HISS run on Si monovacancy in the vicinity of the Si0.75Ge0.25(001)/SiO2 interface with Si0.75Ge0.25 biaxially strained to the Si lattice parameter, 3.3 Å into Si0.75Ge0.25 from interface no. 2, site having 1 Ge and 3 Si atoms as bonding partners (remark: one site in one model; shallow levels aren't counted; the defect moves or rebonds away from this site) finished: stable charge across the gap of Si0.75Ge0.25 = -1 e
HSE run on Si dangling bond (backed by two Ge and one Si) with added SH near the interface of HfO2/SiO2 on Si0.75Ge0.25(001) strained to Si, 0.6 Å into Si0.75Ge0.25 from interface 4, the lower-side (001) Si0.75Ge0.25–SiO2 interface (remark: one site in one model; shallow levels aren't counted; a lower structure may be missing) finished: stable charge across the gap of Si0.75Ge0.25 = 0.00 e